1. α-cristobalite SiO₂(101) surface with a coverage of 4.9 F/nm², etch step (*O)SiF3 + HF(g) + HF(g) → *OH + HF(g) + SiF4(g) (HF breaking the last Si-O back bond, with a second HF as the proton's relay; once the site has reacted with 2 HF), 1.63 nm² slab model: rev-vdW-DF2//r²SCAN+rVV10 (remark: not checked against measurements) net energy change from isolated reactants to isolated products -0.13 eV, ΔE on going from isolated reactants to isolated products at the preferred site among those tested -0.19 eV, reaction energy from separated reactants to adsorbed products -0.65 eV, total desorption energy of the two gaseous products 0.52 eV
2. clean Ru(0001) surface, reaction Hf(NMe2)4 → Hf(NMe2)3* + NMe2* (Hf(NMe2)4 = tetrakis(dimethylamido)hafnium) at a full inhibitor layer of isopropanol (bound by iPrOH → C3H7O* + ½ H2; 3.8 per nm²), less one molecule per cell,, slab cell with a surface area of 1.57 nm²: optB88-vdW//r²SCAN+rVV10 (remark: not checked against measurements; the inhibitors move aside, over an unknown barrier) energy change of reaction from isolated reactants to adsorbed products 0.26 eV
3. the reaction SiH3OH* → SiH2OH* + H* on Mo(321): r²SCAN+rVV10//rev-vdW-DF2 (remark: not checked against measurements) ΔE of reaction with adsorbates at infinite separation -1.12 eV
4. (0001) surface of β-Si₃N₄ with 6.0 NH₂ nm⁻² and 6.0 NH nm⁻², etch step (*N)2SiF2 + NH3(g) → (*N)SiF2(NH2) + *NH (NH3 breaking the Si-N back bond; once the site has reacted with 1 HF; the site also has a dative bond to *NH2), A = 1.50 nm² per surface cell: rev-vdW-DF2//r²SCAN+rVV10 (remark: not checked against measurements; other bonds change too) reaction energy relative to the separated reactants -0.53 eV, energy change of reaction from isolated reactants to product, best site found -0.59 eV
5. dissociation step *Rh(CO)₄ → *Rh(CO)₃ + *CO on O/Rh(111) with 4.0 O atoms per nm² already on the surface, lateral cell area: 1.01 nm²: rev-vdW-DF2 (remark: this method puts whole depositions too far uphill; a ligand is bound by another atom than usual; the layer rearranges into a higher form than its reference, and a lower one may exist; the search may have missed a lower arrangement of the layer) ΔE of reaction with adsorbates at infinite separation -0.46 eV